Calculated properties

protolytic ligand substitution of InCl3(g) with HN(CH3)2(g) that produces In(N(CH3)2)Cl2(g) and releases HCl(g)
functional: ωB97X-D3(BJ)
first reactant's reacting In–Cl bond length: 2.28 Å
first-reactant Mayer bond order for the In–Cl bond that undergoes reaction: 1.06
net charge on the In atom in reactant 1 by Hirshfeld partitioning: 0.67 e
d(H–N) of the reacting bond in the second reactant: 1.01 Å
MBO of the reacting H–N bond in reactant 2: 0.98